Simulation summary

transition-state theory on HSE06-D3(BJ)//r2SCAN+rVV10 run on amorphous HfO₂ with 6.7 OH/nm², reaction O-H* + HfCpCl3 → O-Hf(C5H5)Cl2* + HCl (HfCpCl3 = trichloro(cyclopentadienyl)hafnium) at a full inhibitor layer of acetylacetone (enol) (bound by Hacac + OH* → C5H7O2* + H2O; 3.3 per nm²), less one molecule per cell,, 1.19 nm² cell, gas at 10 Pa (remark: not checked against measurements; from a constrained structure, not a true saddle; one patch of a glass that a learned potential made; the inhibitors move aside, over an unknown barrier; the true top may be higher; with estimated vibrations) finished: Ea(from adsorbed state, 250 °C) in the Arrhenius rate law = 0.84 eV, log10(k/s⁻¹) from the adsorbed state at 250 °C = 2.9, log10 of the probability of reaction per gas-surface collision at 250 °C = -9.6
transition-state theory on r2SCAN+rVV10 run on bare tungsten(110), reaction MoCl5 → MoCl5* (between the inhibitors) at a full inhibitor layer of 1-octanethiol (bound by OctSH → C8H17S* + ½ H2; 6.1 per nm²), less one molecule per cell,, 1.48 nm² cell, gas at 10 Pa (remark: not checked against measurements; from a constrained structure, not a true saddle; the adsorbed precursor is ionized, so this holds only at about one per cell; the inhibitors move aside, over an unknown barrier; the top may be a constrained point on the way into the layer; with estimated vibrations) finished: Ea(from adsorbed state, 400 °C) in the Arrhenius rate law = 0.47 eV, log10 of the first-order pre-exponential factor for reaction of the adsorbed species in s⁻¹ at 400 °C = 12.2, log10(k/s⁻¹) from the adsorbed state at 400 °C = 8.7
transition-state theory on rev-vdW-DF2//r2SCAN+rVV10 run on (0001)-oriented Ru with a (2×2) superstructure of hcp-bound O (one O per four surface Ru atoms), reaction [C4H9S]* + HfCl4 → Cl* + [C4H9S]HfCl3 at a full inhibitor layer of butanethiol (bound by BuSH → C4H9S* + ½ H2; 5.7 per nm²), 1.76 nm² cell, gas at 10 Pa (remark: not checked against measurements; from a constrained structure, not a true saddle; the top may be a constrained point on the way into the layer; with estimated vibrations) finished: Ea(from adsorbed state, 250 °C) in the Arrhenius rate law = 2.68 eV, log10(k/s⁻¹) from the adsorbed state at 250 °C = -13.7, log10 of the probability of reaction per gas-surface collision at 250 °C = -28.6
transition-state theory on r2SCAN+rVV10 run on clean TiN(100), reaction [C4H9S]* + GaCl3 → Cl* + [C4H9S]GaCl2 at a full inhibitor layer of butanethiol (bound by BuSH → C4H9S* + ½ H2; 5.6 per nm²), 1.78 nm² cell, gas at 10 Pa (remark: not checked against measurements; from a constrained structure, not a true saddle; the reference layer relaxed to a lower form; the top may be a constrained point on the way into the layer; with estimated vibrations) finished: Ea(from adsorbed state, 250 °C) in the Arrhenius rate law = 1.47 eV, log10 of the first-order pre-exponential factor for reaction of the adsorbed species in s⁻¹ at 250 °C = 12.1, log10(k/s⁻¹) from the adsorbed state at 250 °C = -2.1, log10 of the probability of reaction per gas-surface collision at 250 °C = -15.4
transition-state theory on rev-vdW-DF2//r2SCAN+rVV10 run on amorphous SiO₂ with 4.1 OH/nm², reaction C4H7O2* + H2 → nPrCOOH + H* at a full inhibitor layer of butanoic acid (bound by nPrCOOH + OH* → C4H7O2* + H2O; 3.4 per nm²), 1.45 nm² cell, gas at 10 Pa (remark: r2SCAN+rVV10 missed its lab check on layers' densities and losses; a lower path may exist; one patch of a glass that a learned potential made; the saddle covers only part of the step; the slab has a lower form) finished: Ea(from adsorbed state, 250 °C) in the Arrhenius rate law = 1.50 eV, log10(k/s⁻¹) from the adsorbed state at 250 °C = -4.7, log10 of the reverse rate constant in s⁻¹ at 250 °C = 5.3, log10 of the probability of reaction per gas-surface collision at 250 °C = -17.2
transition-state theory on r2SCAN+rVV10 run on hydroxylated rutile SnO2(110), with 4.7 terminal OH and 4.7 bridging OH per nm², reaction O-H* + Ru(tmm)(CO)3 → O-Ru(CO)3(tmm·H)* (Ru(tmm)(CO)3 = tricarbonyl(trimethylenemethane)ruthenium) at a full inhibitor layer of (dimethylamino)trimethylsilane (bound by SiMe3(NMe2) + H* → SiC3H9* + C2H7N; 2.3 per nm²), less one molecule per cell,, 1.29 nm² cell, gas at 10 Pa (remark: not checked against measurements; sensitive to the slab's thickness; with estimated vibrations) finished: Ea(from adsorbed state, 250 °C) in the Arrhenius rate law = 1.32 eV, log10 of the first-order pre-exponential factor for reaction of the adsorbed species in s⁻¹ at 250 °C = 12.7, log10(k/s⁻¹) from the adsorbed state at 250 °C = 0.1, log10 of the reverse rate constant in s⁻¹ at 250 °C = 1.9, log10(forward TOF / s⁻¹) at 250 °C, without the back reaction = -7.5
transition-state theory on rev-vdW-DF2//r2SCAN+rVV10 run on bare copper(111), reaction HfCl4 → HfCl4* (between the inhibitors) at a full inhibitor layer of phenylphosphonic acid (bound by PhPO3H2 → PC6H6O3* + ½ H2; 4.7 per nm²), less one molecule per cell,, 1.48 nm² cell, gas at 10 Pa (remark: not checked against measurements; from a constrained structure, not a true saddle; the inhibitors move aside, over an unknown barrier; the top may be a constrained point on the way into the layer; with estimated vibrations) finished: Ea(from adsorbed state, 250 °C) in the Arrhenius rate law = 0.47 eV, log10(k/s⁻¹) from the adsorbed state at 250 °C = 7.5, log10 of the reverse rate constant in s⁻¹ at 250 °C = -4.8, log10 of the probability of reaction per gas-surface collision at 250 °C = -5.3
transition-state theory on rev-vdW-DF2//r2SCAN+rVV10 run on bare rhodium(111), reaction [C4H9S]* + HfCl4 → Cl* + [C4H9S]HfCl3 at a full inhibitor layer of butanethiol (bound by BuSH → C4H9S* + ½ H2; 7.0 per nm²), 0.99 nm² cell, gas at 10 Pa (remark: not checked against measurements; an inhibitor lifts off the surface, over an unknown barrier; from a constrained structure, not a true saddle; its electronic state is in doubt; r2SCAN+rVV10's magnetism here may be an artefact; with estimated vibrations) finished: Ea(from adsorbed state, 250 °C) in the Arrhenius rate law = 3.77 eV, log10(k/s⁻¹) from the adsorbed state at 250 °C = -24.2, log10 of the probability of reaction per gas-surface collision at 250 °C = -39.6